According to RPA@r2SCAN, HgSbAs (R3m, no. 160) (remark: doubtful: it includes the strain energy of another functional's geometry) has a ΔHf of 0.07 eV/atom. At the DFT-PBEsol level, CoNiB2 (Pmc21) shows a ΔHf of -0.38 eV/atom. According to DFT-PBEsol, NbTaZnCa₃O₉ (P3m1, no. 156) has a ΔHf of -2.79 eV/atom. According to DFT (LDA), ScNi2Cd (Fm-3m) has a ΔHf of -0.35 eV/atom. At the DFT (LDA) level, Sn₂Cu₃Sb (P4/mmm, no. 123) (remark: doubtful: it includes the strain energy of another functional's geometry) shows a ΔHf of 0.27 eV/atom. At the MACE-MPA-0 (machine-learned potential) level, PbHgEu (P6₃mc, no. 186) shows a ΔHf of -0.47 eV/atom. At the DFT-r2SCAN level, NbTaZr₂Ge₂ (Immm, no. 71) shows a ΔHf of -0.75 eV/atom. According to PET-OMat-S (machine-learned potential), GaSb₃P₃As (Pm, no. 6) has a ΔHf of 0.05 eV/atom. According to MS-PBEl, Ga₄In₃BP₈ (P3m1, no. 156) (remark: doubtful: it includes the strain energy of another functional's geometry) has a ΔHf of -0.16 eV/atom. At the RPA@r2SCAN level, Zn2Al (Immm) shows a ΔHf of 0.04 eV/atom. At the DFT-PBEsol level, BiRhBaO₆ (P-31c, no. 163) shows a ΔHf of -1.30 eV/atom. At the RPA@r2SCAN level, CuAlS₂ (R-3m, no. 166) shows a ΔHf of -1.02 eV/atom.